Computed values

compound; symmetry; system; functional; remark; specific surface energy [J m⁻²]
(112̄0)-oriented WRuB₄ surface; P6̄m2; slab thickness = 8.7 Å; HSE06; doubtful: it includes the strain energy of another functional's geometry; 3.22